Simulation summary

We ran r2SCAN on Na2Mg2NiGa4Al18Ti2O41 [Cm] and found that its formation energy is -2.96 eV per atom.
We ran r2SCAN on Nb20Co3Pt6Si [Pm] and found that its shear modulus is 99 GPa and its Young's modulus is 257 GPa.
We ran a search for hops corrected in HSE06 (with a learned potential, which alone relaxed some or all structures) on π-YBO3 (ion: O, by: vacancy, directions: 1) and found that its migration barrier for O by vacancies along the easiest path, by HSE06 is 2.02 eV.
We ran r2SCAN on Ac3GeS2 [C2/c] and found that its volume is 30.9 Å³ per atom.
We ran r2SCAN on the magnesium gallium aluminum oxide MgGaAlO4 [Imma] and found that its shear modulus is 115 GPa and its Young's modulus is 291 GPa.
When a (10-11)-oriented SbTe3 surface [P-3m1] is calculated with r2SCAN+rVV10, the surface energy is 0.30 J/m².
When an interstitial H atom (H_i) in iridium silicide IrSi [P213] is calculated with r2SCAN, the binding energy of one added H atom is -1.61 eV, the volume that one added H atom takes up is 4.3 Å³ and the change of the cell's net moment with one H atom added is 0.00 μB.
When a (110)-oriented orthorhombic Ba2In2O5 surface is calculated with r2SCAN, the surface energy is 0.99 J/m².
We ran HSE06 on the indium aluminum fluoride InAlF4 [C2/c] and found that its theoretical least direct gap is 3.70 eV and its theoretical band gap with spin-orbit coupling is 3.18 eV.
When Li3Ag14HBr18 [P31m] is calculated with r2SCAN+D4, the net magnetic moment is 0.00 μB per atom.
When the (0001) surface of Zr4In2GaN2 [P3m1] (slab: large) is calculated with r2SCAN, the adsorption energy of CO by r2SCAN is -0.41 eV.
When Mg3CTe [Pm-3m] is calculated with r2SCAN+rVV10, the density is 3.98 g/cm³, the energy above competing phases is 57 meV/atom and the cohesive energy is 3.49 eV/atom.
When the lanthanum copper antimonide La3Cu3Sb4 [I-43d] is calculated with r2SCAN, the volume is 24.2 Å³ per atom.
When a (131)-oriented intermetallic PdPtHg2 surface [Cmcm] is calculated with r2SCAN, the work function is 4.74 eV.
We ran band alignment in G0W0 (on r2SCAN's bands) on a (10-10)-oriented BePo surface [P63mc] and found that its ionisation energy by G0W0 is 5.60 eV and its electron affinity by G0W0 is 2.82 eV.
We ran r2SCAN on BaMg3Ga2Ge2O10Cl2 [P-1] and found that its formation energy is -2.42 eV per atom.
We ran PBEsol on the magnesium technetium nitride Mg5Tc2N8 [Pm] (compare: mixture) and found that its volume in PBEsol is 13.62 Å³ per atom and its formation energy in PBEsol is -0.514 eV per atom.
When Lu8Si4O19(O2) [P1] is calculated with r2SCAN, the theoretical least direct gap is 4.64 eV.
When a (010)-oriented surface of cesium molybdenum technetium oxide CsMoTcO7 [Pma2] is calculated with r2SCAN+U+rVV10, the surface energy is 0.11 J/m².
We ran r2SCAN+U on the titanium tin oxide TiSnO3 [P42/n] and found that its mean surface energy of the equilibrium shape is 0.34 J/m², its share of the equilibrium shape on its main form of face is 75 %, its flatness of the equilibrium shape is 1, its elongation of the equilibrium shape is 2.62, its sphericity of the equilibrium shape is 0.78 and its formation energy of a 5 nm particle is -2.473 eV per atom.
When the magnesium tin oxide MgSnO3 [P-31c] is calculated with r2SCAN, the density is 5.47 g/cm³, the energy above competing phases is 95 meV/atom and the cohesive energy is 4.92 eV/atom.
We ran r2SCAN on a (11-20)-oriented surface of titanium sulfide TiS [P-6m2] and found that its surface energy is 1.78 J/m².
When the copper vanadium oxide CuV3O9 [C2/c] is calculated with r2SCAN, the volume is 14.6 Å³ per atom.
When the (331) surface of Ta3V3C [Fd-3m] is calculated with r2SCAN, the surface energy is 3.13 J/m².